hybrid DFT (HSE06) predicts that the point defect La_Ge in ordered GeSe0.25S0.75 [P-1] (atomically ordered alloy, substitution at the 2i Wyckoff site, 3 neighbouring S atoms, average site–S distance 2.44 Å) has a La–S nearest-neighbour bond length for charge +1 of 2.85 Å and a La off-site displacement, q = +1 of 0.56 Å.